Calculated properties

Crystal & Symmetry & System & Theory & Remark & Result \\
\hline
wurtzite GaN & P6$_{3}$mc & interstitial molybdenum atom, charge +3, spin 3/2, about Cs symmetry, nucleus: N with 3 Ga at 1.95 to 1.98 Å and 1 Mo at 2.04 Å, 2.04 Å from the atom with the most spin & r2SCAN on HSE06 geometries & - & ¹⁴N NQCC -1.18 MHz; Voronoi spin population of the atom 0.192 electrons \\
sinoite (Si$_{2}$N$_{2}$O) & - & defect pair of a phosphorus-for-silicon substitution and a phosphorus-for-silicon substitution, charge -1, spin 1/2, about C1 symmetry, nucleus: N with 2 Si at 1.71 to 1.74 Å and 1 P at 1.73 Å, 1.73 Å from the atom with the most spin & r2SCAN on HSE06 geometries & this charge is never the stable one & ¹⁴N NQCC -2.56 MHz; Voronoi spin population of the atom 0.071 electrons \\
hexagonal BN & - & defect pair of a carbon-for-boron substitution and a boron-site vacancy, at the measured lattice, charge 0, spin 1, about Cs symmetry, nucleus: N with 2 B at 1.40 Å, with the most spin & r2SCAN on HSE06 geometries & not fully relaxed & ¹⁴N NQCC 3.86 MHz; Voronoi spin population of the atom 0.783 electrons \\
wurtzite AlN & - & defect pair of a calcium-for-aluminum substitution and a zinc-for-aluminum substitution, charge -1, spin 1/2, about Cs symmetry, nucleus: N with 4 Al at 1.86 to 1.91 Å, 2.79 Å from the atom with the most spin, mean of 2 alike & HSE06 & the sign means little, as η is near 1 & ¹⁴N NQCC -0.19 MHz; quadrupolar asymmetry parameter η$_{Q}$ 0.93 \\